We ran DFT-LDA on a CrB-type CaSi(001) slab (space group No. 63) (3.9 Å film) and found that its N(E) within ~0.2 eV of EF is 1.257 states/eV per atom.
We ran GGA-PBEsol on a CrN(11-20) slab (space group No. 187) (7.9 Å film) (remark: doubtful) and found that its N(E) within ~0.2 eV of EF is 1.011 states/eV per atom.
We ran GGA-PBEsol on the (001) surface of CuZr2 (space group I4/mmm) (11.0 Å film) and found that its N(E) within ~0.2 eV of EF is 1.599 states/eV per atom.
We ran GGA-PBE on a L10 NiCu(110) slab (7.1 Å film) (remark: doubtful) and found that its N(E) within ~0.2 eV of EF is 1.404 states/eV per atom.
We ran GGA-PBEsol on a monoclinic CoGe(100) slab (space group No. 12) (11.4 Å film) and found that its N(E) within ~0.2 eV of EF is 0.727 states/eV per atom.
We ran r²SCAN on a C54 TiGe2(001) slab (space group No. 70) (8.8 Å film) and found that its N(E) within ~0.2 eV of EF is 0.868 states/eV per atom.
When a β1-NiZn(110) slab (9.4 Å film) is calculated with GGA-PBEsol, the N(E) within ~0.2 eV of EF is 0.486 states/eV per atom.
We ran GGA-PBEsol on a FeNi2Zn(110) slab (space group No. 47) (4.1 Å film) and found that its N(E) within ~0.2 eV of EF is 0.520 states/eV per atom, its spin polarization near the Fermi level is -24.55 % and its highest spin magnetic moment among all atomic sites is 2.918 Bohr magnetons.
We ran PBE+D4 on the (010) surface of MgCuAl2 (space group Cmcm) (13.8 Å film) (remark: doubtful) and found that its N(E) within ~0.2 eV of EF is 0.372 states/eV per atom.
When the (0001) surface of hcp Pd (space group P63/mmc) (9.1 Å film) is calculated with GGA-PBEsol, the N(E) within ~0.2 eV of EF is 2.250 states/eV per atom.
We ran AM05 on layered perovskite Sr2VO4 and found that its N(E) within ~0.2 eV of EF is 0.321 states/eV per atom, its spin polarization near the Fermi level is 82.23 % and its highest spin magnetic moment among all atomic sites is 0.734 Bohr magnetons.
When a Na2CdPb(110) slab (space group No. 216) (8.0 Å film) is calculated with GGA-PBE, the N(E) within ~0.2 eV of EF is 0.512 states/eV per atom.
We ran DFT-LDA on an AgPb(110) slab (space group No. 221) (15.5 Å film) and found that its N(E) within ~0.2 eV of EF is 0.462 states/eV per atom.
When the (11-20) surface of RhCo (space group R-3m) (5.2 Å film) is calculated with r²SCAN, the N(E) within ~0.2 eV of EF is 0.723 states/eV per atom, the spin polarization near the Fermi level is -61.37 % and the highest spin magnetic moment among all atomic sites is 2.160 Bohr magnetons.
We ran GGA-PBE on a pyrite IrO2(001) slab (7.3 Å film) and found that its N(E) within ~0.2 eV of EF is 0.707 states/eV per atom.
When the (001) surface of MoAlB MAB phase (space group Cmcm) (10.8 Å film) is calculated with WC, the N(E) within ~0.2 eV of EF is 0.409 states/eV per atom.
We ran GGA-PBE on a BaHg(110) slab (space group No. 221) (8.7 Å film) and found that its N(E) within ~0.2 eV of EF is 0.877 states/eV per atom.
When the (101) surface of KFe2As2 (space group I4/mmm) (3.6 Å film) is calculated with GGA-PBEsol, the N(E) within ~0.2 eV of EF is 0.698 states/eV per atom, the spin polarization near the Fermi level is -72.00 % and the highest spin magnetic moment among all atomic sites is 2.117 Bohr magnetons.
We ran GGA-PBE on the (010) surface of TaMo4 (space group Fmmm) (8.9 Å film) and found that its N(E) within ~0.2 eV of EF is 0.894 states/eV per atom.
We ran GGA-PBE on the (110) surface of NiCoPtAl3 (space group P4mm) (4.1 Å film) and found that its N(E) within ~0.2 eV of EF is 0.851 states/eV per atom.
When a GeSiCSn(11-20) slab (space group No. 156) (5.6 Å film) is calculated with DFT-LDA, the N(E) within ~0.2 eV of EF is 0.437 states/eV per atom.
We ran GGA-PBEsol on a (001) film of MnAlGe (about 12 Å thick, with Mg for the outermost Al) and found that its N(E) within ~0.2 eV of EF is 0.395 states/eV per atom, its spin polarization near the Fermi level is 14.50 % and its highest spin magnetic moment among all atomic sites is 1.886 Bohr magnetons.
We ran GGA-PBEsol on the (001) surface of cubic CoSe2 (space group Pa-3) (8.8 Å film) and found that its N(E) within ~0.2 eV of EF is 0.522 states/eV per atom, its spin polarization near the Fermi level is -5.41 % and its highest spin magnetic moment among all atomic sites is 0.746 Bohr magnetons.
We ran PBE+D3(BJ) on a sheet of TaSSe (space group No. 160) (4 layers) and found that its N(E) within ~0.2 eV of EF is 0.757 states/eV per atom.